First-principles data

At the r2SCAN ΔSCF on r2SCAN+rVV10 geometries level, a Hf atom (in C8H21HfN2S; bonded to 2 N and S, and to 2 O of the surface) of the adsorbed product of the step O-Hf(NEt2)3* + H2S → O-Hf(NEt2)2(SH)* + HNEt2 (earlier: Hf(NEt2)4 binds at O-H and loses NEt2 as HNEt2) on α-cristobalite SiO2(101) with 4.9 single silanols per nm² (coverage 0.61 per nm²) (remark: not checked against measurements; the product may have lower forms; less sure for a transition metal in a compound) shows a core-level Hf 4f7/2 binding-energy shift (relative to Hf bonded to 4 N in gaseous Hf(NEt2)4) of 0.93 eV, an initial-state part of the Hf 4f7/2 shift (relative to Hf bonded to 4 N in gaseous Hf(NEt2)4) of 1.33 eV and a final-state (screening) part of the Hf 4f7/2 shift (relative to Hf bonded to 4 N in gaseous Hf(NEt2)4) of -0.40 eV. According to harmonic transition-state theory on rev-vdW-DF2, the reaction Al(EtCp)Cl2* → Al(EtCp)Cl* + Cl* on Al/Ru-terminated RuAl(110) (remark: this method missed its lab check on barriers) has a log10 of the reactive uptake coefficient per gas-surface collision at T = 300 °C of 0.0. At the HSE06 on r2SCAN geometries level, an additional Ir atom in organosilicate glass (SiCOH) containing one CH3 group for every three Si (charge q = 0, average of all cells) (remark: not checked against measurements; the glass is a bond-switching model; a lower path may be missing) shows an energy barrier to migrate 10 Å from the most stable site of 2.24 eV. At the HSE06 on r2SCAN geometries level, an O atom (bonded to 2 Ga and 1 Zn; 3.01 Å from the defect) at an O vacancy with one H 2.6 Å away (charge -1; as H on metal; the missing O was bonded to 3 Ga; the metals nearest to the vacant site are Ga at 1.4 Å, Ga at 1.6 Å, Ga at 2.2 Å, Ga at 3.4 Å and Zn at 3.4 Å) in a-GaZnO (Ga:Zn = 2:1) (remark: such values missed their lab check; a learned potential made the glass; metals trap two of the electrons) shows a ¹⁷O quadrupolar coupling constant C_Q of 5.89 MHz. At the transition-state theory on RPBE//r2SCAN+rVV10 level, the reaction SiH2Cl* → SiH2* + Cl* (decomposition of an adsorbed fragment; the group's Cl moves to a surface Ge atom that is three or more bonds from its site, and its Si atom bonds to a surface Ge atom that is two bonds from its site) at the two atoms of one dimer (Ge-SiH2Cl and Ge-Cl) on otherwise clean silicon (001)-(2×1) surface whose top atomic layer is germanium (periodic surface cell, 2.36 nm²) (remark: r2SCAN+rVV10 missed its lab check on barriers; the reference surface relaxed to a lower form) shows a log10 of k in 1/s for the activated step at a temperature of 400 °C of 4.8, a log10 of k in 1/s for the activated step at a temperature of 600 °C of 6.4, a log10 of k in 1/s for the activated step at a temperature of 800 °C of 7.4 and a log10 of k in 1/s for the activated step at a temperature of 1000 °C of 8.1. According to ωB97X-D3(BJ), the transition state of the gas-phase ligand exchange Cu(P(CH3)3)Cp + Al(CH3)3 → Cu(P(CH3)3)(CH3) + Al(CH3)2Cp (singlet channel, step 1 out of 2) has a d(Al–C) for the bond formed by the reaction of 2.41 Å and a Mayer bond index of the Al-C bond that the reaction creates of 0.43. According to RPBE on r2SCAN geometries, Sc migration by the vacancy mechanism in RuSi (Pm-3m) (on Ru's site, paired with a vacancy of Ru) (remark: not checked against measurements; an upper bound; activation energies built on it missed their lab check) has an E_m (3D) of 3.31 eV and a highest saddle-point energy for solute jumps, relative to the most stable solute–vacancy pair of 2.28 eV. According to transition-state theory on rev-vdW-DF2//r2SCAN+rVV10, the reaction Si3H8(g) → Si2H5* + SiH3* (dissociative adsorption; Si2H5 goes to the Ge atom and SiH3 to the Sn atom) at the two atoms of one dimer (bare Ge and bare Sn) on Ge(001)-(2×1):H surface, apart from the reacting sites (periodic surface cell, 2.56 nm²) (remark: r2SCAN+rVV10 missed its lab check on barriers; one fragment hasn't reached its own site) has a log10 of the reaction rate per free site in s⁻¹ from the gas at 1 Torr and 300 °C of 0.5, a log10 of the reaction rate per free site in s⁻¹ from the gas at 1 Torr and 400 °C of 0.5, a log10 of the reaction rate per free site in s⁻¹ from the gas at 1 Torr and 500 °C of 0.5, a log₁₀ of the first-order rate constant for reaction from the adsorbed state, in s⁻¹, at 300 °C of 8.0, a log₁₀ of the first-order rate constant for reaction from the adsorbed state, in s⁻¹, at 400 °C of 8.5 and a log₁₀ of the first-order rate constant for reaction from the adsorbed state, in s⁻¹, at 500 °C of 8.9. According to RPBE//r2SCAN+rVV10, the etch step NF3(g) → 2 F (each on 1 Zr) + F (on 2 Zr) + N (on 1 O), which forms NO, with the surface's Zr-O and Zr-O parted, where the NO is held as a cation (NF3 breaking its N-F bond) on clean monoclinic ZrO2(-111) surface (1.33 nm^2 surface supercell) (remark: not checked against measurements) has a binding energy of the reactant on the surface before reaction (negative if bound) of 0.22 eV and a reaction energy referenced to the separated reactants of -4.50 eV. According to rev-vdW-DF2, an ordered monolayer of the amine C10H6F17N (R-NH2 → RNH2*, R = 1H,1H,2H,2H-perfluorodecyl) on adsorbate-free Pt(111) surface (remark: this kind of calculation missed its lab check) has a molecular areal density of lowest energy per molecule (candidates 2.5, 3 and 3.75) of 2.50 molecules/nm². At the HISS level, Na incorporated on the Ga sublattice (NaGa) in β-gallium oxide (C2/m) (on Ga bonded to 6 O at 2.00 Å on average, magnetization 2 μB per cell at charge +2 and 1 μB per cell at charge +1) (remark: such barriers missed their lab check, and real ones can be far lower) shows a Marcus electron-capture barrier, q = +2 of 1.71 eV. According to r2SCAN+rVV10, F_Se in free-standing puckered monolayer SnSe (remark: such values missed their lab check) has a transition level (+/-) above E_v of 0.94 eV, a transition level (+/-) below E_c of 0.45 eV and a (+1/-1) charge transition level relative to the vacuum level of -3.71 eV. According to ωB97M-V/SMD//B3LYP-D4, the aqueous cleavage of the Si-N bond of SiF3-N(CH3)2 (a cluster model of SiCN) by water (3 further explicit waters, in pure water, associative path) (remark: this method missed its lab check; ωB97M-V's Si-N barriers are far below those from measured etch rates) has a Gibbs free energy barrier at 25 °C (largest rise from the reactants or any preceding minimum) of 43.8 kJ/mol and a log10 of the pseudo-first-order Eyring rate constant per bond in s⁻¹ at 25 °C in pure water of 5.1. According to B2GP-PLYP-D3(BJ)//ωB97X-D3(BJ), the electron-induced ion-pair dissociation of gaseous SeCl(NiPr2) into the SeCl⁻ anion and a rearranged NiPr2⁺ cation (remark: not checked against measurements) has a reaction threshold energy from thermochemistry at 0 K of 4.59 eV. According to hybrid DFT (HSE06), a complex of Si on the C site and vanadium incorporated on the Si sublattice in 4H-silicon carbide (4H polytype, charge 0, spin 1/2, on the quasi-cubic site of C and the quasi-cubic site of Si, about C1 symmetry, nucleus: C with 3 Si at 1.85 to 1.86 Å and 1 V at 1.99 Å, 1.99 Å from the atom with the most spin) has a smallest-magnitude principal value of the ¹³C hyperfine tensor of -7.70 MHz, a principal ¹³C hyperfine coupling constant of intermediate magnitude of -15.2 MHz, a ¹³C hyperfine principal value A_zz (largest in magnitude) of -16.6 MHz and a core contribution to A_iso(¹³C) of 0.02 MHz. At the HISS level, O_i defect in amorphous Ga-Zn oxide, cation ratio Ga:Zn = 1:5 (where at net charge 0 the defect is a peroxide dumbbell, its two O ends bound to Zn at 2.02/2.03/2.10 Å and 1.96/2.16 Å respectively) (remark: a learned potential made the glass; not checked against measurements, and a related check on crystals missed; one site in one model; a lower form exists; includes a lasting rearrangement of the glass) shows a transition level (0/2-) below E_c of 1.32 eV and a transition level (0/2-) above E_v of 2.04 eV. According to HISS, Hg incorporated on the Ti sublattice (HgTi) in antiferrodistortive strontium titanate (net spin moment: 1 μB for charge -1, 0 μB for charge -2) (remark: one charge is never the lowest (negative U); depends on the cell's size; may include a distortion of the host itself; this method missed its lab check) has a double acceptor level (-/2-) above E_v of 1.32 eV and a double acceptor level (-/2-) below E_c of 2.73 eV. According to CCSD(T)//ωB97X-D3(BJ), the gas-phase oxidative addition Rh(C2H4)Cp + Cl2 → Rh(C2H4)CpCl2 (remark: the same calculation in ωB97M-V missed its lab check on transition metals' reaction enthalpies) has a ΔH_rxn at 298 K of -320.6 kJ/mol. At the PBEsol ΔSCF on HSE06 geometries level, a C atom (bonded to 4 Si at 1.86 to 2.00 Å; 2.8 Å from the defect's centre; 1.3 Å into the 4H-SiC from the interface at the Si face (0001) of 4H-SiC) at interstitial H (charge -1; 1.5 Å into the amorphous SiO2 from the interface at the Si face (0001) of 4H-SiC) in a stack of nitrided SiO2 layer on the basal faces of 4H-SiC (remark: atoms' shifts narrowly missed their lab check; one small model of the interface; includes a wider rearrangement of the stack; atoms move off their sites) shows a C 1s binding energy shift with respect to the average in the interior of defect-free 4H-SiC of -0.74 eV, a C 1s ΔBE (initial-state part, ref. mean BE inside 4H-SiC without the defect) of -0.71 eV and a screening contribution to the C 1s binding-energy shift, referenced to the average peak position inside the 4H-SiC without the defect of -0.03 eV. At the LC-ωPBE-D3(BJ)/SMD//B3LYP-D4 level, F⁻ attack on a SiH2(GeH3)-OH cluster representing SiGe with Si–O bond rupture in aqueous medium (3 additional explicit H₂O, etchant at 1 mol L⁻¹, associative reaction path) (remark: this method missed its lab check; no saddle was found, so a constrained structure stands in for it) shows a ΔG_TS1 relative to the sum of the isolated reactants (Si–F bond making, T = 25 °C) of 51.3 kJ/mol and a relative Gibbs energy of TS2 (Si-O cleavage and H transfer, 25 °C, separated reactants = 0) of 87.2 kJ/mol. According to HISS, B on Si's site near the interface of Si3N4 on Si(001) (0.7 Å into the Si from interface 1) (remark: one site in one model; shallow levels aren't counted; includes a wider rearrangement of the stack) has a most stable defect charge state with the Fermi energy at the top of the silicon valence band of 1 e and a stable charge state at the Si CBM of -1 e. According to rev-vdW-DF2, the reaction Ni(cyclo[CCHCHCHCH])(Cp)* → Ni(Cp)* + cyclo[CCHCHCHCH]* on Ni/Si-terminated NiSi(010) (axes b < a < c) (remark: this method missed its lab check; an adsorbate's ring lies on the surface, and has nearly left its metal; the surface itself rearranges; the barrier may be far too high, as the path may not begin at the reactant's lowest pose) has a forward barrier E_a,fwd, referenced to the adsorbed reactant of 0.46 eV. According to LAK on r2SCAN geometries, an O atom (bonded to 3 Ga; 3.46 Å from the defect) at interstitial H (charge +1; as a hydroxyl; nearest metals Ga at 2.4 Å, Ga at 2.5 Å, Ga at 2.5 Å, Zn at 3.0 Å and Ga at 3.1 Å) in a-GaZnO (Ga:Zn = 5:1) (remark: such values missed their lab check; a learned potential made the glass) has a ¹⁷O quadrupolar coupling constant C_Q of 6.05 MHz. At the r2SCAN+rVV10 on rev-vdW-DF2 geometries level, an ordered monolayer of the amine C8H19N (R-NH2 → RNH2*, R = octyl) on unmodified AlN (10-10) surface (remark: this kind of calculation missed its lab check; at one density or more, protons moved, so the layer isn't quite the equation's product) shows a molecular areal density of lowest energy per molecule (candidates 2.59, 3.24 and 4.32) of 3.24 molecules/nm². According to r2SCAN+rVV10, a zero-bias MIM junction of FE ZrO2(111) (Pca2_1) with Ru(0001) on both sides (10 cation planes thick, hcp Ru strained to fit the film, abrupt single-domain model, polarization counted from cubic fluorite, planes counted from the interface that the polarization points away from) (remark: not checked against measurements) has an electronic density of states D(E_F) in cation layer 1 of 0.089 per eV per cation, an electronic density of states D(E_F) in cation layer 2 of 0.0048 per eV per cation, an electronic density of states D(E_F) in cation layer 3 of 0.00025 per eV per cation, an electronic density of states D(E_F) in cation layer 4 of 1.6e-05 per eV per cation, an electronic density of states D(E_F) in cation layer 5 of 9.7e-07 per eV per cation and an electronic density of states D(E_F) in cation layer 6 of 8.7e-07 per eV per cation. According to LAK on r2SCAN geometries, wurtzite CdSe (P63mc) with Ga on 6.25% of the Cd sites (1.1×10²¹ cm⁻³) (periodic array of neutral dopants, at the undoped r2SCAN+rVV10 lattice, no spin-orbit coupling) (remark: the same calculation in HSE06 missed its lab check) has a computed energy gap change of the dopant-free host with an equal number of excess electrons in a homogeneous neutralizing background of -0.008 eV, an optical gap widening in a charged cell of the undoped host with as many extra electrons and a uniform positive background of 1.495 eV, an optical mass of the pristine host at the same free-electron density with compensating jellium of 0.472 mₑ and an unscreened plasma energy ħω_p of the undoped host at the same electron density in jellium of 1.79 eV. According to DD-RSH-CAM, a Fe interstitial (Fe_i) in Al3InAs4 (P-43m) (chemically ordered alloy) has a distance between Fe and its nearest neighbor As in the +2 charge state of 2.50 Å, a distance between Fe and its nearest neighbor As in the +1 charge state of 2.40 Å and a distance between Fe and its nearest neighbor As in the 0 charge state of 2.46 Å. According to DFT (r2SCAN), Mg and Ge co-doped wurtzite GaN (4.17% and 4.17% of cation sites, respectively) (fully relaxed, one Ga44Mg2Ge2N48 SQS, uniform switching through the layered hexagonal (P6_3/mmc) structure) (remark: the same calculation in r2SCAN+rVV10 missed its lab check; real films switch at far lower fields) has an intrinsic coercive field from max. dE/dP along the path, forward switching of 40.2 MV/cm and an E_c,int from the path's maximum slope, backward direction of 40.4 MV/cm. At the hybrid DFT (HSE06) level, an As vacancy near the pseudomorphic In0.5Al0.5As/In0.5Ga0.5As(001) interface (8.1 Å deep in In0.5Al0.5As from interface 2, site coordinated by 2 Al and 2 In) (remark: one site in one model; includes a wider rearrangement of the stack; this method missed its lab check) shows a U_eff (q = -1) of 0.65 eV. At the DFT (r2SCAN) level, an O atom (bonded to 2 In, 1 Ga and 1 Zn; 3.18 Å from the defect) at interstitial H (charge +1; as a hydroxyl; nearest metals Ga at 2.5 Å, In at 2.7 Å, In at 3.0 Å, Zn at 3.0 Å and Ga at 3.1 Å) in amorphous InGaZnO_x (In/Ga/Zn molar ratio 1/2/1) (remark: such values missed their lab check; a learned potential made the glass) shows a ¹⁷O quadrupolar coupling constant C_Q of 2.35 MHz and an electric-field-gradient (EFG) asymmetry η of 0.27. At the DFT (r2SCAN) level, polar orthorhombic (Pca21) HfO2 with Be on 3.12% of the cation sites and compensating vacancies on 1.56% of the O sites (Hf31BeO63 SQS (one configuration), (111) film strained biaxially by 0%, collective polarization reversal with role reversal of polar and spacer layers) (remark: not checked against measurements; another path to the same state is lower) shows a ferroelectric switching barrier of 73.6 meV per formula unit. At the DFT (r2SCAN) level, Pt at the Σ5 (310)[001] symmetric tilt grain boundary in fcc Cu (one solute atom per 0.81 nm²) (remark: only its sign was checked against measurements) shows a Rice-Wang change in cleavage work per impurity atom (negative when embrittling), impurity left in place on cleavage of 0.49 eV and a W_sep(segregated) − W_sep(clean), as-cleaved solute position of 0.10 J/m2.